Compound  Symmetry  Case  Functional  Remark  Surface energy [J/m²]
KBa3AgHgSb2(010) slab  Pmm2, orthorhombic  -  DFT-r2SCAN  -  0.4
Cu2GeTe2S  Imm2  (121) surface  DFT-r2SCAN  -  0.4
CaZrSb(001) slab  I4/mmm, tetragonal  -  DFT-r2SCAN  -  0.5
Rb2CuZnSiAs3  Pm  (10-1) surface  r2SCAN+rVV10  may be polar  0.5
Os8Al4Ge3Si6(001) slab  Cc, monoclinic  -  DFT-PBEsol  may be polar  2.1
pyrochlore Gd2Ti2O7(111) slab  -  -  DFT-r2SCAN  may be polar  1.4
MgIn(331) slab  Fd-3m, cubic  -  DFT-r2SCAN  -  0.6
MgBeMn2Al4Mo3O16(01-11) slab  P3m1, trigonal  -  DFT-r2SCAN  may be polar  1.6
Li2Sr3Ge3(131) slab  Cmcm, orthorhombic  -  r2SCAN+rVV10  -  0.8
YIn11N12(010) slab  Pmc21, orthorhombic  -  r2SCAN+rVV10  -  1.6
langbeinite (K2Mg2(SO4)3)  -  (100) face  DFT-r2SCAN  -  0.6
HfTaZnGa4Ge(100) slab  P2, monoclinic  -  DFT-r2SCAN  -  1.4